DFT results

Compound, Symmetry, Case, Theory, Remark, Result, experimental value
Ni3ZnO7, No. 148, "nitrogen incorporated on the oxygen sublattice (N_O) (next to 3 Ni), 1 in 28", DFT (r2SCAN), -, substitution energy E_sub 3.59 eV, -
ilmenite-type ZnTiO3, -, "selenium incorporated on the zinc sublattice (Se_Zn), 1 in 8", DFT (PBEsol), -, calculated largest energy gap near the Fermi level 1.631 eV; calculated HOMO-LUMO gap 1.196 eV, undoped ZnTiO3 (R-3): band gap 3.1 eV
Fe5B2, No. 65, -, hybrid DFT (HSE06), -, net magnetic moment μ 1.89 μB/atom, -
MgIn2SiN4, No. 121, -, DFT (r2SCAN), -, calculated band gap 1.71 eV, -
(0001) Y2Pt6P surface, No. 166, 22.7 Å film, r2SCAN+SOC, doubtful: it includes the strain energy of another functional's geometry, surface energy 1.09 J/m², -
Hf3TaN4, Pmm2, "neutral C interstitial, 32-atom cell, from the pure elements", PET-MAD-S 1.6 (machine-learned potential), -, formation enthalpy 4.66 eV, -
CaCoGa4, No. 51, "neutral gallium antisite on the calcium site (Ga_Ca), 24-atom cell", DFT (PBEsol), -, density of states within about 0.4 eV of the Fermi energy 0.384 states/eV per atom, -
Pd2Au2Cu, No. 12, -, PET-OMAD-S (machine-learned potential), -, ΔEf -0.09 eV atom⁻¹, -